First-principles data

At the r2SCAN level, ZnSiAsP (space group No. 9) shows a K/μ of 1.57, a v$_l$ of 6.18 km/s, a transverse sound velocity of 3.63 km/s, a mean sound velocity v$_m$ of 4.02 km/s, a characteristic Debye temperature Θ of 440 K and a κ$_{ph}$,min of 1.0 W/mK.
At the r2SCAN level, Y$_2$Rh$_6$P (yttrium rhodium phosphide) (space group No. 225) shows an unscreened Drude plasma energy of 4.34 eV, a lowest-energy plasmon of 11.45 eV, a solar-weighted absorptance of an optically thick sample of 43 %, a T$_{lum}$ (film thickness 10 nm) of 20 % and a ⟨ε$_2$^inter⟩ (800–2500 nm) of 24.
At the r2SCAN+rVV10 level, intermetallic InSnBi$_2$ (space group No. 123) shows a nearest-neighbour In–Bi distance of 3.34 Å and a nearest-neighbour Sn–Bi distance of 3.34 Å.
At the r2SCAN+rVV10 shifted to the HSE06 gap level, In$_3$CuP$_2$Te$_2$ (space group No. 115) shows a static refractive index n(0) of 3.17, a high-frequency dielectric constant ε$_∞$ of 10.0, a refractive index at 589 nm of 3.55, a Δn (long-wavelength limit) of 0.102, a birefringence (λ = 589 nm) of 0.280 and an absorption threshold for vertical transitions at α = 1 μm⁻¹ of 0.85 eV.